DFT results

r2SCAN+D3(BJ)+SOC predicts that a neutral Ti vacancy in TiAu2Sn (P4/mmm) (32-atom cell) has a N(E) within ~0.4 eV of E_F of 0.622 states/eV per atom. r²SCAN gives Pd-site Ag (next to 4 Al and 8 Pd) in AlPd6Ta (#123) (1 in 24) an a-axis lattice constant of 3.922 angstrom, a cell length c of 7.760 angstrom, a mean dopant–neighbour distance over the 12 closest atoms of 2.802 angstrom and a relative change in volume per atom of 0.476 %. r²SCAN predicts that RuTiSr2O6 (#225) has a formation energy from the elements of -2.77 eV per atom. PET-OMAD-S (machine-learned potential) predicts that Cs4BeAsP (R3m) has a modulus of rigidity (Hill average) of 6.13 GPa, an E_VRH of 16.19 GPa, a highest Γ-point phonon frequency of the simulation cell of 810.4 1/cm, a mixing energy relative to Cs4BeP2 and Cs4BeAs2 in the R-3m structure of 0.276 meV per atom, a Poisson's ratio (Voigt–Reuss–Hill average) of 0.320 and an aggregate compressional wave velocity V_P of 2.452 km/s. r²SCAN gives Nb-site vanadium in Mo7Nb (#123) (1 in 4) a N(E) within ~0.4 eV of E_F of 0.511 states/eV per atom. r²SCAN gives a neutral O vacancy defect in PbLaSbO6 (#149) (27-atom cell) an average outward displacement of the defect's nearest neighbors of 0.045 angstrom and a largest displacement magnitude among host-lattice atoms of 0.494 angstrom. r²SCAN gives a (10-11)-oriented surface of bcc vanadium metal (10.2 Å film) an average nearest-neighbor distance of 2.496 angstrom, an extent of the slab's atomic coordinates along the surface normal of 8.149 angstrom and a smallest interatomic separation of 2.477 angstrom. r²SCAN gives a (010)-oriented surface of β-silver gallate (3.5 Å film) a surface energy of 1.09 J/m². r²SCAN gives Ta-site Zr (site 2 of 2) in MoW4Ta3 (#123) (1 in 12) a N(E) within ~0.4 eV of E_F of 0.577 states/eV per atom. DFT-LDA gives a (001) film of WNiSi (about 10 Å thick (on the ordered crystal's own axes), with Co for the outermost W) a total magnetic moment per atom of 0.00 μ_B/atom. mBEEF gives CoVSi (#189) a N(E) within ~0.4 eV of E_F of 0.667 states/eV per atom, a spin polarization near the Fermi level of 12.16 % and a largest local magnetic moment (spin contribution) of 0.986 μ_B. GGA-PBEsol gives PtZnLa2O6 (#14) a formation energy from the elements of -2.28 eV per atom.